Crystal & Space group & Case & Method & Remark & Result \\
\hline
interstitial C at the coincidence interface of B20 CoSi(001) with O-terminated α-quartz SiO2(0001) & - & one solute per 1.54 nm² of interface, lattice-matched at 8:7 surface cells with a 0° twist, mismatch strain of 2.9% and 1.8% taken up by SiO2 & r²SCAN & this method missed its lab check; an idealized interface, with no sites tried inside the SiO2; the partner has distorted; r2SCAN probably overstates its magnetism; may not be fully relaxed; the host has moments that may be an artifact; the interface was relaxed in a higher electronic state; the fracture surfaces are metastable; the conductor would break within itself first; the bare oxygen-rich face may have a lower form & ΔW_sep per solute atom (Rice-Wang), solute on the CoSi fracture surface, negative for embrittlement -0.08 eV; ΔW_sep/A, solute on the CoSi fracture surface -0.01 J/m2 \\
(101) surface of α-cristobalite SiO2 with 4.9 Q³ silanols per nm² & - & reaction O-Zr(MeCp)2(OMe)* + NH3 → O-Zr(MeCp)2(NH2)* + MeOH (co-reactant's ligand exchange; following O-H* + Zr(MeCp)2Me(OMe) → O-Zr(MeCp)2(OMe)* + CH4; the grafted Zr is bonded to one O of the surface), periodic cell with a 1.63 nm² cross section & rev-vdW-DF2//r2SCAN+rVV10 & not checked against measurements & adsorption energy E_ads of the reactant (negative = exothermic) -0.54 eV; reaction energy from separated reactants to separated products 0.74 eV; net energy change for adsorption plus surface reaction, starting from separated reactants and excluding product desorption -0.10 eV; desorption energy of the gaseous byproduct 0.84 eV \\
NF3 on the unhydroxylated clean wz-ZnO(10-10) surface & - & 0.75 intact molecules per nm² & RPBE-D3//r2SCAN+rVV10 & not checked against measurements; at best metastable, as a reacted form is lower in r2SCAN+rVV10 & Ead (negative values indicate attraction to the surface) -0.17 eV \\
non-passivated (11-20) surface of 4H-SiC & - & surface C atom (bonded to 3 Si, and to Si of the adsorbate; 0.1 Å above the adsorbate-free surface's top heavy atom) beside reacted SiCl4 (split into Cl3Si (on C and Si) and Cl (on Si)), θ = 0.93 nm⁻² & r2SCAN ΔSCF on r2SCAN+rVV10 geometries & its lab check passed, but had no case like this; other products may be lower & BE(C 1s) relative to E_vac of the surface prior to adsorption (single-line experimental calibration) 289.01 eV; EB(C 1s) − EB(substrate C 1s) 1.20 eV; initial-state part of BE(C 1s) − BE(substrate C 1s) 1.12 eV; relaxation contribution to the C 1s chemical shift with respect to the substrate peak 0.08 eV \\
gaseous GaH3(OMe2) & - & name: (dimethyl ether)trihydridogallium & binary-encounter-Bethe (BEB) theory on Hartree-Fock orbitals with an ωB97M-V threshold & this method missed its lab check & peak total electron-impact ionisation cross-section 11.3 Å² \\
wurtzite aluminum nitride & - & substitutional Sc on the Al site paired with substitutional Zr on the Al site, charge -1, spin 1, about Cs symmetry, nucleus: N with 2 Al at 1.80 Å, 1 Zr at 2.09 Å and 1 Sc at 2.12 Å, 2.09 Å from the atom with the most spin & DD-PBE0 on HSE06 geometries & the sign means little, as η is near 1 & quadrupolar coupling constant CQ for nitrogen-14 -0.66 MHz \\
Al2O3/Al0.25Ga0.75N(0001) stack & - & Ga atom (bonded to 1 O at 1.84 Å and 3 N at 1.94 Å; bonded to the added O; 1.1 Å into the Al0.25Ga0.75N from the interface at the Ga face (0001) of Al0.25Ga0.75N) at a Ga dangling bond (backed by three N) with added OH (charge 0; 0.3 Å into the amorphous Al2O3 from the interface at the Ga face (0001) of Al0.25Ga0.75N) in a stack & r2SCAN ΔSCF on HSE06 geometries & atoms' shifts narrowly missed their lab check; one small model of the interface; the glass has partly ordered & defect-induced shift in the Ga 2p binding energy of the same atom 0.40 eV \\
amorphous mixed oxide of indium, gallium and zinc in the atomic proportions 1:2:1 & - & O atom (bonded to 2 In and 1 Ga; 3.11 Å from the defect) at an O vacancy with one H 3.3 Å away (charge -1; as H on metal; the missing O was bonded to 2 Ga and 1 Zn; the metals nearest to the vacant site are In at 1.5 Å, Ga at 1.8 Å, Zn at 2.1 Å, In at 3.2 Å and Ga at 3.3 Å) & HSE06 on r2SCAN geometries & such values missed their lab check; a learned potential made the glass; metals trap two of the electrons, and in HSE06 such forms are almost never as stable as charge +1 & oxygen-17 quadrupolar coupling C_Q 5.00 MHz \\
N on Si's site near the interface of SiO2 on Si0.75Ge0.25(001) strained to Si & - & 8.1 Å from interface 1 on the Si0.75Ge0.25 side & TASK & one site in one model; the same calculation in HSE06 missed its lab check & ε(0/-1) − E_VBM, Si0.75Ge0.25 0.40 eV \\
decomposition of Si3H8* into SiH3SiH2SiH2* and H* over Si-terminated C54 TiSi2(111) with CH3CH(CH3)O preadsorbed at 4.4 × 10¹⁴ cm⁻² & - & simulation cell of 1.36 nm² in the surface plane & r2SCAN+rVV10//rev-vdW-DF2 & not checked against measurements; the surface itself rearranges; the layer rearranges into a lower form than its reference; an adsorbed state may be short-lived; it may split as it lands; the layer rearranges into a higher form than its reference, and a lower one may exist; the layer has a lower arrangement that the search missed; the search may have missed a lower arrangement of the layer & ΔE_rxn (species adsorbed separately) 0.32 eV \\
hydroxylated monoclinic HfO2(-111), with 2.3 terminal OH and 2.3 bridging OH per nm² & - & band of the bend of OH bonded to two Hf (the higher in wavenumber of 2 such; one mode per cell) at the reacting site before the step O-H* + InMe3 → O-InMe2* + CH4, 1.3 nm² cell & r2SCAN+rVV10 & such values missed their lab check in r2SCAN+rVV10 & harmonic frequency 1088 1/cm; vibrational wavenumber in the harmonic approximation with hydrogen exchanged for deuterium 789 1/cm \\
O(2×1)/W(110) (θ = 0.50 ML, threefold hollow) & - & reaction N2H4 → NHNH2* + H* (dissociative adsorption), 1.13 nm² slab cell & transition-state theory on rev-vdW-DF2//r2SCAN+rVV10 & r2SCAN+rVV10 missed its lab check on barriers & log10 k (s⁻¹) for barrier crossing from the adsorbed state, 100 °C 7.1; log10 k (s⁻¹) for barrier crossing from the adsorbed state, 200 °C 8.3; log10 k (s⁻¹) for barrier crossing from the adsorbed state, 300 °C 9.2; log10 k (s⁻¹) for barrier crossing from the adsorbed state, 400 °C 9.8 \\
CN(ads) → C(ads) + N(ads) on Ti5Si3(0001) with Si/Ti termination & - & - & harmonic transition-state theory on RPBE//rev-vdW-DF2 & the program warned about an electronic state; an adsorbed atom has sunk below the surface & log10 of the reverse rate constant in s⁻¹ at 300 °C, per site at unit coverages -40.6 \\
protonolysis reaction W(NH2)Cl5(g) + NH3(g) → W(NH2)2Cl4(g) + HCl(g) & - & - & transition-state theory with Eckart tunneling on CCSD(T)//ωB97X-D3(BJ) & the same calculation in ωB97M-V missed its lab check on rates; its basis overbinds saddles with such heavy atoms, so the barrier is probably too low & log₁₀[k∞(100 °C)/(cm³ molec⁻¹ s⁻¹)] -19.7; log₁₀[k∞(200 °C)/(cm³ molec⁻¹ s⁻¹)] -18.6; log₁₀[k∞(300 °C)/(cm³ molec⁻¹ s⁻¹)] -17.8; log₁₀[k∞(400 °C)/(cm³ molec⁻¹ s⁻¹)] -17.2 \\
N-doped CdTe (F-43m, 9.0×10²⁰ cm⁻³, 6.25% of Te sites substituted) & - & periodic doping, neutral charge state, lattice vectors held at pristine r2SCAN+rVV10 values, SOC off & r²SCAN & not checked against measurements & folding-corrected band slope dE/dk at the Fermi surface relative to the undoped band's 0.91; fraction of spectral weight remaining in the unfolded band at the Fermi surface (FS) 90 %; N-projected weight of the band at EF 3.1 %; wavefunction weight of the undoped band on the replaced atom at kF 5.2 % \\
Ru substituting for Ni at the (111) twin boundary in MnP-type NiSi & - & 0.88 solute atoms per nm² & GGA-PBEsol & not checked against measurements & E_seg at the most stable site vs. the same site type in bulk NiSi (negative if bound) -0.35 eV \\
S interface diffusion at the Ir(111) ∥ TaN(0001) CSL interface (WC-type TaN, N termination) & - & near-coincidence 16:13 cell, rotated through 13.9°, TaN layer under 2.7% and 2.7% in-plane strain & RPBE & the same calculation in r2SCAN missed its lab check; an idealized interface & S–V pair migration energy along [-101] (Ir sites) 2.76 eV; S–V pair migration energy along [1-21] (Ir sites) 2.76 eV; diffusion barrier of the S interstitial or interstitialcy along [-101] 1.43 eV; diffusion barrier of the S interstitial or interstitialcy along [1-21] 1.43 eV \\
diniobium nitride & P-31m & substitutional Ga on the N site, most stable of the symmetry-inequivalent sites & PBEsol on r2SCAN geometries & not checked against measurements & defect formation energy of dissolved Ga, chemical potentials set by bulk Ga and N2 6.18 eV \\
SiH2I on silicon-terminated tetragonal MoSi2(112) with a pre-existing C6H6 coverage of 1.8 per nm² & - & simulation cell of 1.65 nm² in the surface plane & rev-vdW-DF2 & this method missed its lab check on clean surfaces & formation energy taking SiH4(g), HI(g) and H2(g) as reference states -1.70 eV \\
bare AlAs(110) surface & - & reaction Mg (adatom) + Al (top layer) → Mg (top layer) + Al (adatom) (an adatom's exchange into the top layer), 1.36 nm² slab cell & rev-vdW-DF2//r2SCAN+rVV10 & not checked against measurements & activation energy 1.38 eV \\
OH-terminated anatase TiO2(001) (4.7 terminal OH nm⁻²) & - & Ti atom (in C11H18OTi; bonded to O and 5 C, and to 2 O of the surface) of the adsorbed product of the step O-H* + O-Ti(C5Me5)(OMe)2* → (O)2Ti(C5Me5)(OMe)* + MeOH (earlier: Ti(C5Me5)(OMe)3 binds at O-H and loses OMe as MeOH), θ = 0.78 nm⁻² & r2SCAN+rVV10 & the real surface's full reconstruction is left out; the product may have lower forms & Ti-O bond distance 1.77 Å; distance from Ti to its nearest bonded C neighbour 2.33 Å; d_max(Ti–C) 2.45 Å; length of the Ti-O bond to the substrate 1.91 Å; height above the topmost non-hydrogen atom of the adsorbate-free surface 1.1 Å \\
ZnF2(101) facet & - & reaction Zn(acac)* + F* → Zn vacancy + ZnF(acac)(g) at a top Zn atom (originally bonded to 5 F), lateral cell area of 1.32 nm² & HSE06-D3(BJ)//r2SCAN+rVV10 & not checked against measurements & energy to desorb the etch product 3.41 eV \\
tetragonal (P42/nmc) HfO2 with N on 1.56% of the anion sites and F on 1.56% of the anion sites & - & stress-free, Hf32O62NF cell & r2SCAN+rVV10 & this method missed its lab check & ΔE vs. Pca2_1 85.0 meV per formula unit \\
interfacial diffusion of Pt at the Cu(111)/β-Si3N4(0001) coincidence interface & - & near-coincidence 9:1 cell, rotated through 0°, Si3N4 layer under -0.3% and -0.3% in-plane strain & GGA-PBEsol & the same calculation in r2SCAN missed its lab check; an idealized interface; may depend on the cell's width & diffusion barrier of the Pt interstitial or interstitialcy along [-101] 2.83 eV; diffusion barrier of the Pt interstitial or interstitialcy along [1-21] 2.83 eV \\
amorphous HfOF2 (a-HfOF2) & - & reaction Hf* + 4 F* + 2 HCOOH(g) → Hf vacancy + HfF2(HCOO)2(g) + 2 HF(g) at a top Hf atom (originally bonded to 6 F), lateral cell area of 1.39 nm² & HSE06-D3(BJ)//r2SCAN+rVV10 & r2SCAN+rVV10 missed its lab check on which materials etch; one site of one small amorphous model & ΔE_rxn per atom removed (overall reaction) 2.88 eV \\
amorphous Al2O3 surface at a coverage of 7.2 OH per nm² & - & Si atom (in SiH3; bonded to 3 H, and to O of the surface) of the adsorbed product of the step O-H* + SiH3(NiPr2) → O-SiH3* + HNiPr2, θ = 0.90 nm⁻² & PBEsol ΔSCF on r2SCAN+rVV10 geometries & not checked against measurements; one small patch, and a learned potential made the glass; the surface is metastable, as it has a lower form; the product may have lower forms & Si 2p3/2 core-level shift (CLS) referenced to Si coordinated by 3 H and N in gas-phase SiH3(NiPr2) -0.43 eV \\
Hf2Si2O5N2 in non-crystalline form & - & reaction Hf-O + H2 → Hf-H + H-O of one molecule with one Hf-O bond, at one 1.96 Å bond picked for a low transition state, with the attacked Hf bonded to 4 O and 2 N, and the leaving O to 1 Si and 1 Hf at an angle of 131° to the bond & r2SCAN+rVV10 & a learned potential made the glass; the attacked bond doesn't fully break & ZPE correction to the TS energy (relative to the gas-phase molecule and the empty glass) 0.13 eV \\
pristine (0001) facet of Co & - & ordered monolayer of the sulfonic acid C6H6O3S (R-SO3H → RSO3* + ½ H2, R = phenyl), Γ = 3.81 molecules nm⁻², 2/cell & BEEF-vdW on rev-vdW-DF2 geometries & this kind of calculation missed its lab check; such changes were mostly too negative & ΔWF upon coating -2.41 eV \\
MgF2(110) facet & - & ligand transfer F* + Ga(CH3)3 → CH3* + GaF(CH3)2, which hands CH3 to a top Mg atom (originally bonded to 5 F), lateral cell area of 1.58 nm² & r2SCAN+rVV10 & this method missed its lab check on barriers; a lower path may exist; no saddle was found; the ligand ends on another atom & intrinsic activation energy (relative to the adsorbed reactant) 2.70 eV \\
single H atom with free-standing graphene containing a 21.8° tilt boundary of 5- and 7-membered rings & - & - & r2SCAN+rVV10 & barely checked against measurements & E_ads at the preferred site (vs. isolated atom, > 0 if bound) 1.63 eV; adsorption energy vs ½ H2 at the lowest-energy site 0.69 eV; energy of the deepest site relative to adsorption on the pristine sheet -0.78 eV \\
amorphous W2C with one W atom replaced by Y & - & sample mean, one value per site & PBEsol on r2SCAN geometries & not checked against measurements; a learned potential made the glass; some hops end in hardly any well; sites were chosen for an easy hop of the host's atom & migration barrier into a neighboring W vacancy 0.28 eV; ΔEa vs W self-diffusion, vacancy hop (barrier difference − binding) -1.34 eV \\
hydroxylated monoclinic ZrO2(001), with 7.5 bridging OH per nm² & - & C atom (in C5H7O2; bonded to H and 2 C) of reacted acetylacetone (enol) (split into C5H7O2 (on Zr) and H (on O)), coverage 0.93 per nm² & HSE06 ΔSCF on r2SCAN+rVV10 geometries & not checked against measurements; other products may be lower & C 1s core-electron binding energy shift (ΔCEBE) from the C whose bonded neighbours are H and 2 C in gas-phase H(acac) -1.18 eV \\